{"formula": "Hf3SnO8 (hafnium tin oxide)", "sg": "No. 65", "xc": "SevenNet-l3i5 (machine-learned potential)", "lowest zone-center optical phonon frequency (negative if imaginary) [cm⁻¹]": -244.1}
{"formula": "rock-salt InAs", "sg": "No. 225", "case": "+1.6% biaxial strain in the (111) plane, other dimensions held", "xc": "GFN1-xTB (tight binding)", "lowest zone-center optical phonon frequency (negative if imaginary) [cm⁻¹]": 190.5}
{"formula": "WS3 (tungsten sulfide)", "sg": "No. 221", "case": "+4.5% biaxial strain in the (001) plane, other dimensions held", "xc": "PBEsol", "remark": "doubtful", "lowest zone-center optical phonon frequency (negative if imaginary) [cm⁻¹]": -131.9}
{"formula": "rhombohedral Al4C3", "case": "+3% biaxial strain in the (0001) plane", "xc": "PBEsol", "lowest zone-center optical phonon frequency (negative if imaginary) [cm⁻¹]": 169.7, "average high-frequency dielectric constant": 8.388, "direction-averaged n(0)": 2.896, "observed": "unstrained Al4C3 (hexagonal, R-3m): refractive index = 2.7 (at 589 nm)"}
{"formula": "NbC", "sg": "P-6m2", "xc": "PET-MAD-S 1.6 (machine-learned potential)", "lowest zone-center optical phonon frequency (negative if imaginary) [cm⁻¹]": 438.6}
{"formula": "Hf2Au", "sg": "I4/mmm", "xc": "PET-OMat-S (machine-learned potential)", "lowest zone-center optical phonon frequency (negative if imaginary) [cm⁻¹]": 71.03}
{"formula": "rock-salt ScN", "sg": "No. 225", "case": "-2% biaxial strain in the (001) plane", "xc": "PET-OMat-S (machine-learned potential)", "lowest zone-center optical phonon frequency (negative if imaginary) [cm⁻¹]": 220.2}
{"formula": "ScIn2AlO6 (scandium indium aluminum oxide)", "sg": "No. 146", "xc": "SevenNet-l3i5 (machine-learned potential)", "lowest zone-center optical phonon frequency (negative if imaginary) [cm⁻¹]": 136.5}
{"formula": "IrO2 (iridium oxide)", "sg": "No. 136", "xc": "LDA", "lowest zone-center optical phonon frequency (negative if imaginary) [cm⁻¹]": 165.7}
{"formula": "ZrSSe", "sg": "No. 156", "xc": "optB88-vdW", "lowest zone-center optical phonon frequency (negative if imaginary) [cm⁻¹]": 109.9}
{"formula": "Rb3Cl2I", "sg": "No. 187", "xc": "LDA", "lowest zone-center optical phonon frequency (negative if imaginary) [cm⁻¹]": 46.07, "average high-frequency dielectric constant": 2.759}
{"formula": "Hf3SSe5", "sg": "No. 156", "case": "at 2 GPa", "xc": "PBE+D3(BJ)", "lowest zone-center optical phonon frequency (negative if imaginary) [cm⁻¹]": 25.88}
{"formula": "CdCo2SiO6", "sg": "P-3m1", "xc": "MACE-MPA-0 (machine-learned potential)", "remark": "doubtful: it relaxed to a cell whose proportions differ from the given one's by over 8%", "lowest zone-center optical phonon frequency (negative if imaginary) [cm⁻¹]": -186.0}
{"formula": "ScAlN2", "sg": "Pna21", "case": "-0.75% biaxial strain in the (100) plane", "xc": "PBEsol", "lowest zone-center optical phonon frequency (negative if imaginary) [cm⁻¹]": 142.5, "average high-frequency dielectric constant": 5.983, "direction-averaged n(0)": 2.446}
{"formula": "InTe (indium telluride)", "case": "2D form, -2% biaxial strain in its plane", "xc": "PBE", "lowest zone-center optical phonon frequency (negative if imaginary) [cm⁻¹]": 31.14}
{"formula": "ordered MoSe1.5Te0.5", "sg": "No. 156", "case": "-1.5% uniaxial strain along [11-20]", "xc": "optB88-vdW", "lowest zone-center optical phonon frequency (negative if imaginary) [cm⁻¹]": 19.37}
{"formula": "ordered CsTa0.5Nb0.5O3", "sg": "No. 225", "xc": "MACE-MPA-0 (machine-learned potential)", "lowest zone-center optical phonon frequency (negative if imaginary) [cm⁻¹]": -308.2}
{"formula": "4H-SiC", "sg": "P63mc", "case": "-1% uniaxial strain along [11-20]", "xc": "Tersoff (force field)", "lowest zone-center optical phonon frequency (negative if imaginary) [cm⁻¹]": 215.6}
{"formula": "ordered ZnS0.5Se0.5", "sg": "No. 156", "case": "at 2 GPa", "xc": "PBE", "lowest zone-center optical phonon frequency (negative if imaginary) [cm⁻¹]": 44.64}
{"formula": "Mn6GaAl", "sg": "Cmmm", "xc": "PET-OMat-S (machine-learned potential)", "lowest zone-center optical phonon frequency (negative if imaginary) [cm⁻¹]": -28.73}
{"formula": "Sn3MgO4 (tin magnesium oxide)", "sg": "No. 38", "case": "-0.8% biaxial strain in the (001) plane", "xc": "PBE+D3(BJ)", "lowest zone-center optical phonon frequency (negative if imaginary) [cm⁻¹]": 77.33, "average high-frequency dielectric constant": 6.533}
{"formula": "ordered Ga0.8Al0.2Sb", "sg": "No. 119", "xc": "LDA", "lowest zone-center optical phonon frequency (negative if imaginary) [cm⁻¹]": 43.31}
{"formula": "Ni-Al compound NiAl7", "sg": "No. 139", "case": "+3.6% biaxial strain in the (001) plane", "xc": "MEAM (force field)", "lowest zone-center optical phonon frequency (negative if imaginary) [cm⁻¹]": 118.8}
{"formula": "AuCuBr2 (gold copper bromide)", "sg": "No. 115", "xc": "PBE+D3(BJ)", "lowest zone-center optical phonon frequency (negative if imaginary) [cm⁻¹]": -84.26}
{"formula": "Ti2WGe6 (titanium tungsten germanide)", "sg": "No. 21", "xc": "MACE-MPA-0 (machine-learned potential)", "lowest zone-center optical phonon frequency (negative if imaginary) [cm⁻¹]": 99.25}
{"formula": "ordered InP0.5As0.5", "sg": "No. 115", "xc": "r²SCAN", "lowest zone-center optical phonon frequency (negative if imaginary) [cm⁻¹]": 60.71}
{"formula": "Y2RhZn", "sg": "P4/mmm", "case": "-1.5% biaxial strain in the (001) plane", "xc": "PBE", "lowest zone-center optical phonon frequency (negative if imaginary) [cm⁻¹]": 94.83}
{"formula": "Ga2AlP2Sb", "sg": "No. 156", "xc": "PBE", "lowest zone-center optical phonon frequency (negative if imaginary) [cm⁻¹]": 51.41}
{"formula": "Ag2CuSn", "sg": "P21/m", "xc": "PET-OMAD-S (machine-learned potential)", "lowest zone-center optical phonon frequency (negative if imaginary) [cm⁻¹]": 67.59}
{"formula": "La2GaInO6", "sg": "R-3", "xc": "MACE-MPA-0 (machine-learned potential)", "lowest zone-center optical phonon frequency (negative if imaginary) [cm⁻¹]": 48.50}
{"formula": "W6NiZn", "sg": "Pm-3", "xc": "PET-OMat-S (machine-learned potential)", "lowest zone-center optical phonon frequency (negative if imaginary) [cm⁻¹]": 55.51}
{"formula": "V2NbCN2", "sg": "No. 6", "xc": "MACE-MPA-0 (machine-learned potential)", "lowest zone-center optical phonon frequency (negative if imaginary) [cm⁻¹]": 49.17}